Computed values

Formula	Case	Theory	Remark	Segregation energy from an interstitial site in bulk Cu (negative if bound) (most stable site) [eV]
nitrogen impurity at the CSL Σ5 (310)[001] symmetric tilt boundary in fcc copper	solute coverage of one atom per 0.81 nm²	RPBE	the same calculation in r2SCAN missed its lab check	-0.70
N at the coincidence interface of Cu(111) with N-terminated WC-type TaN(0001)	one solute per 0.66 nm² of interface, lattice-matched at 4:3 surface cells with a 30° twist, mismatch strain of -0.6% and -0.6% taken up by TaN	r²SCAN	not checked against measurements; an idealized interface, with no sites tried inside the TaN	-0.06
N at the Cu(111)/N-terminated TiN(111) coincidence interface	one solute per 0.66 nm² of interface, lattice-matched at 4:3 surface cells with a 30° twist, mismatch strain of -2.4% and -2.4% taken up by TiN	r²SCAN	not checked against measurements; an idealized interface, with no sites tried inside the TiN	-0.04